hybrid DFT (HSE06) run on In3YS6 (P21/m, No. 11), Mg incorporated on the Y sublattice finished: (+/-) charge transition level above the VBM = 0.97 eV, (+/-) charge transition level below the CBM = 1.01 eV